DFT results

crystal; symmetry; system; method; remark; formation energy [eV]
ordered TaW4.5Mo0.5; I4/mmm, #139; neutral Ta vacancy (V_Ta), 24-atom supercell, referenced to the pure elements; SevenNet-0 (machine-learned potential); -; 3.51
Al2BAs3; I-4m2, #119; neutral Al vacancy (V_Al), 30-atom supercell, referenced to the pure elements; DFT (r2SCAN); -; 3.18
HgZn3S3Se; R3m; neutral Se vacancy, 32-atom cell, from the pure elements; DFT-PBEsol; -; 2.12
Ru2RhAl3; P-3m1; neutral Ru vacancy, 36-atom cell, from the pure elements; hybrid DFT (HSE06); doubtful: it includes the strain energy of another functional's geometry; 1.78
Ga5NPAs3; Cm, #8; neutral Ga vacancy (V_Ga) (site 2 of 5), 30-atom supercell, referenced to the pure elements; hybrid DFT (HSE06); doubtful: it includes the strain energy of another functional's geometry; 4.22
Au2Zn2In; P4/mbm; neutral In-on-Zn antisite, 30-atom cell, from the pure elements; r2SCAN+D3(BJ); doubtful: it includes the strain energy of another functional's geometry; 0.18
SnHgSe2; R3m; neutral Sn-on-Hg antisite, 28-atom cell, from the pure elements; rev-vdW-DF2; -; -1.34
La3RhPt2Sn3; P31m, #157; neutral Pt interstitial (Pt_i), 27-atom supercell, referenced to the pure elements; optB88-vdW; doubtful: it includes the strain energy of another functional's geometry; 2.39
Mg4Ta3TiN8; R-3m, #166; neutral Ti-on-Mg antisite (Ti_Mg) (site 1 of 2), 32-atom supercell, referenced to the pure elements; r2SCAN+SOC; doubtful: it includes the strain energy of another functional's geometry; -0.99
LaScO3; P21/m; neutral La vacancy, 30-atom cell, from the pure elements; DFT-PBEsol; -; 13.79
Pd3ZnO6; Cmmm, #65; neutral Zn interstitial (Zn_i), 40-atom supercell, referenced to the pure elements; PET-OMat-S (machine-learned potential); -; 0.70
WCl4; C2/m, #12; neutral Cl interstitial (Cl_i), 40-atom cell, Cl-rich growth conditions; hybrid DFT (HSE06); doubtful: it includes the strain energy of another functional's geometry; 1.53
W2TiMoTe8; P-6m2, #187; neutral Mo-on-Te antisite (Mo_Te) (site 2 of 4), 36-atom supercell, referenced to the pure elements; rev-vdW-DF2; doubtful: it includes the strain energy of another functional's geometry; 3.58
Pd2AgB; R3m, #160; neutral Pd vacancy (V_Pd) (site 2 of 2), 28-atom supercell, referenced to the pure elements; DFT (r2SCAN); -; 1.90
ordered NaNbSe1.5S0.5; P3m1, #156; neutral S vacancy (V_S), 32-atom supercell, referenced to the pure elements; rev-vdW-DF2; doubtful: it includes the strain energy of another functional's geometry; 4.33
Ir2CuZn5; I4/mmm, #139; neutral Cu-on-Zn antisite (Cu_Zn) (next to 4 Ir and 8 Zn), 32-atom supercell, referenced to the pure elements; DFT (r2SCAN); -; -0.02
Cs2KRhCl6; Fm-3m; neutral Cs-on-K antisite, 40-atom cell, from the pure elements; PET-OMat-S (machine-learned potential); -; 0.38
ordered In0.125Ga0.75Al0.125N; P3m1, #156; neutral Ga vacancy (V_Ga) (site 2 of 6), 48-atom supercell, referenced to the pure elements; r2SCAN+D4; -; 7.40
VPd9Zn2; P4/mmm, #123; neutral Zn vacancy (Vac_Zn), 48-atom supercell, referenced to the pure elements; r2SCAN+SOC; doubtful: it includes the strain energy of another functional's geometry; 2.58
ordered PbSe0.375Te0.625; Pmm2, #25; neutral Pb vacancy (V_Pb) (site 2 of 6), 32-atom supercell, referenced to the pure elements; DFT-PBEsol; -; 1.88
ZrTe3; -; neutral Zr-on-Te antisite (Zr_Te) (next to 4 Zr) in a sheet, 32-atom cell, Te-rich growth conditions; hybrid DFT (HSE06); doubtful: it includes the strain energy of another functional's geometry; 5.17
Sc2TaRh9; P4/mmm; neutral Rh vacancy (site 4 of 4), 48-atom cell, from the pure elements; DFT-PBEsol; -; 2.60
Nb4AlC2As; P-6m2; neutral Al-on-As antisite, 32-atom cell, from the pure elements; SCAN; doubtful: it includes the strain energy of another functional's geometry; 1.06
Co4NiCu3; R-3m, #166; neutral Co vacancy (V_Co) (next to 6 Co, 4 Cu and 2 Ni), 32-atom supercell, referenced to the pure elements; DFT (r2SCAN); -; 1.68
InCuHfSe3; Cmcm, #63; neutral Cu-on-Hf antisite (Cu_Hf), 36-atom supercell, referenced to the pure elements; r2SCAN+rVV10; -; 4.84
Hf4S3Se4Te; Pm; neutral Se-on-S antisite (site 3 of 3), 24-atom cell, from the pure elements; TM; doubtful: it includes the strain energy of another functional's geometry; 0.45
BeZnSe2; P-4m2, #115; neutral Be-on-Zn antisite (Be_Zn), 32-atom supercell, referenced to the pure elements; DFT-PBEsol; -; -0.24
K5CoSeO2; P4/mmm, #123; neutral Se vacancy (V_Se), 36-atom supercell, referenced to the pure elements; DFT-PBEsol; -; 3.96
MgIrP; P31m, #157; neutral P vacancy (V_P) (next to 6 Ir and 3 Mg), 27-atom supercell, referenced to the pure elements; MACE-MPA-0 (machine-learned potential); -; 0.25
ordered In0.25Ga0.5Al0.25As; I-4, #82; neutral In interstitial (In_i), 40-atom supercell, referenced to the pure elements; DFT (r2SCAN); -; 4.23
TlAlF4; C2/c, #15; neutral F vacancy (V_F) (1-fold site), 24-atom supercell, referenced to the pure elements; r2SCAN+rVV10; -; 6.19
Ta2Co2AlSb; I-42d, #122; neutral Al vacancy (V_Al), 24-atom supercell, referenced to the pure elements; r2SCAN+rVV10; doubtful: it includes the strain energy of another functional's geometry; 5.43